wurtzite cadmium sulphide by PBEsol => mh* (harmonic average over directions) 0.317 m_e; vs experimental value: hole mass = 0.8 m_e (wurtzite)
GaAl2PAs2 in P3m1 by SCAN => mh* (harmonic average over directions) 0.222 m_e
tetragonal magnesium fluoride, +2% uniaxial strain along [001] by PBE+D3(BJ) => mh* (harmonic average over directions) 3.043 m_e, strain energy per atom 1.930 meV atom⁻¹, σ_uniaxial (tensile > 0) 3.133 GPa
w-boron nitride in P63mc, +1.6% biaxial strain in the (11-20) plane, other dimensions held by PBEsol => mh* (harmonic average over directions) 0.685 m_e, strain energy per atom 9.501 meV atom⁻¹, avg. in-plane stress (+ = tension) 15.81 GPa
zinc-blende aluminum arsenide, +0.8% biaxial strain in the (111) plane by PBE+D3 => mh* (harmonic average over directions) 0.227 m_e, strain energy per atom 1.412 meV atom⁻¹, avg. in-plane stress (+ = tension) 1.232 GPa
KO3Br in R3m, +2.4% biaxial strain in the (0001) plane by GLLB-SC => mh* (harmonic average over directions) 1.522 m_e
zinc-blende aluminum phosphide in F-43m by PW91 => mh* (harmonic average over directions) 0.354 m_e
InAlP2 in P-4m2, on the lattice of GaAlP2 by vdW-DF-C09 => mh* (harmonic average over directions) 0.280 m_e
half-Heusler HfPtGe in F-43m by r2SCAN => mh* (harmonic average over directions) 0.307 m_e
MgZnSe2 in P3m1, -0.5% biaxial strain in the (0001) plane by revTPSS => mh* (harmonic average over directions) 0.371 m_e, strain energy per atom 0.841 meV atom⁻¹, avg. in-plane stress (+ = tension) -0.485 GPa
GaAlP2 in R3m by LDA => mh* (harmonic average over directions) 0.261 m_e
potassium dichloroiodate in R-3m by PBEsol => mh* (harmonic average over directions) 1.267 m_e, shear modulus (VRH average) 3.56 GPa, Hill-averaged Young's modulus 9.66 GPa, stiffness matrix element C11 18.08 GPa, stiffness matrix element C12 13.63 GPa
hexagonal potassium antimonide by PBEsol (remark: doubtful) => mh* (harmonic average over directions) 1.319 m_e
Ruddlesden-Popper barium orthostannate, at 4.5 GPa by PBEsol => mh* (harmonic average over directions) 1.505 m_e
zinc-blende SiGe in F-43m, -0.5% biaxial strain in the (001) plane by PBE => mh* (harmonic average over directions) 0.135 m_e, strain energy per atom 0.517 meV atom⁻¹, avg. in-plane stress (+ = tension) -0.727 GPa
zinc-blende gallium phosphide in F-43m by PBE => mh* (harmonic average over directions) 0.214 m_e; vs experimental value: hole mass = 0.5 m_e (298 K)
cubic potassium bismuthide by WC (remark: doubtful) => mh* (harmonic average over directions) 0.177 m_e
GaAl2P2As in I-4m2 by PBEsol => mh* (harmonic average over directions) 0.257 m_e, shear modulus (VRH average) 45.39 GPa, Hill-averaged Young's modulus 114.7 GPa, stiffness matrix element C11 150.8 GPa, stiffness matrix element C12 31.81 GPa
TlYTe2 in R-3m by PBEsol (remark: doubtful: the gap is so narrow that the bands may be inverted) => mh* (harmonic average over directions) 0.175 m_e
ceria (cerium dioxide), +1.5% biaxial strain in the (001) plane, other dimensions held by r2SCAN (remark: doubtful) => mh* (harmonic average over directions) 1.454 m_e
GeC in R-3m, -1.2% uniaxial strain along [0001] by PBE+D3 => mh* (harmonic average over directions) 0.313 m_e
magnesium germanium nitride in R-3m by PBEsol => mh* (harmonic average over directions) 0.693 m_e, shear modulus (VRH average) 152.7 GPa, Hill-averaged Young's modulus 364.4 GPa, stiffness matrix element C11 454.8 GPa, stiffness matrix element C12 114.2 GPa
lime (CaO), -1.6% uniaxial strain along [111] by LDA => mh* (harmonic average over directions) 0.822 m_e
3C-SiC in F-43m, +3% biaxial strain in the (110) plane, other dimensions held by PBE => mh* (harmonic average over directions) 0.482 m_e, strain energy per atom 29.96 meV atom⁻¹, avg. in-plane stress (+ = tension) 15.00 GPa; vs experimental value: unstrained SiC (3C, F-43m): hole mass = 0.45 m_e